First-principles data

At the PBEsol level, a (11-20) slab of BaAuO2 (space group R-3m, no. 166) (10.4 Å film) shows a specific surface energy of 0.39 J/m².

At the PET-OMAD-S (machine-learned potential) level, the (010) surface of Cd2Hg2ZnS5 (space group Cm) (4.1 Å film) shows a specific surface energy of 0.28 J/m².

According to PBEsol+DMFT, Mo substituting for Sn in rock-salt SnSe (space group Fm-3m) (1 in 16) has a highest long-lived on-site d-electron moment in the paramagnetic (PM) phase of 3.073 μ_B and a largest instantaneous d-shell magnetic moment of 3.286 μ_B.

At the SevenNet-l3i5 (machine-learned potential) level, SnGe3Si3C (space group Pm, no. 6) shows an average volume per atom of 20.4 Å³/atom.

At the HSE06 level, CaSn3Se4 (space group Pm-3m, no. 221) (remark: doubtful) shows a mixing energy relative to SnSe and CaSe in the Fm-3m structure of 0.011 meV per atom.

At the PBEsol+DMFT level, MnNi2S6 (space group C2/m, no. 12) shows a highest long-lived on-site d-electron moment in the paramagnetic (PM) phase of 3.104 μ_B and a largest instantaneous d-shell magnetic moment of 3.351 μ_B.

At the r2SCAN level, the Mg_Bi defect (site 1 of 3) in HfZr3Bi4 (space group Pmmn, no. 59) (1 in 16) shows a ΔE_sub of 1.08 eV.

At the r2SCAN level, the C_i (q = 0) defect in HfAuAg (space group I4mm, no. 107) (27-atom cell) shows a density of electronic states g(E) within roughly 0.4 eV on either side of the Fermi level of 0.407 states/eV per atom.

At the r2SCAN level, the V_Br (q = 0) defect (site 2 of 2) in Cs2AsBr5 (space group I4mm, no. 107) (32-atom cell) shows an average nearest-neighbor outward relaxation at the defect site of 0.080 Å and a max. displacement of host atoms of 3.490 Å.

At the HISS level, a (110) slab of W5Ag2 (space group C2/m, no. 12) (8.7 Å film) shows a density of electronic states g(E) within roughly 0.2 eV on either side of the Fermi level of 0.521 states/eV per atom.

According to PBEsol+DMFT, Ti2Ru3Al (space group P4/mmm) has a highest long-lived on-site d-electron moment in the paramagnetic (PM) phase of 0.041 μ_B, a largest instantaneous d-shell magnetic moment of 1.546 μ_B and a ratio of the quasiparticle effective mass to the band mass of 1.102.

According to r2SCAN, a (101) slab of Sc2Rh4Pt2B (space group I4/mmm, no. 139) (9.2 Å film) has a density of electronic states g(E) within roughly 0.2 eV on either side of the Fermi level of 0.990 states/eV per atom.